Sr3Mg2Ag4 [C2/m] by r2SCAN → bare conduction-electron plasma energy Ep 4.35 eV, unscreened plasma energy (minimum over polarisation directions) 3.13 eV, lowest plasmon energy ħω_pl 4.28 eV, width of the transparent region above the plasmon frequency 0.00 eV, −ε′/ε″ (633 nm) 1.4, solar absorptance of an opaque sample 24 %
Ga₃PdSr₂ [P6̄m2] by r2SCAN → Ga–Ga nearest-neighbor distance 2.50 Å, minimum palladium–gallium bond distance d_min 2.50 Å, minimum strontium–gallium bond distance d_min 3.38 Å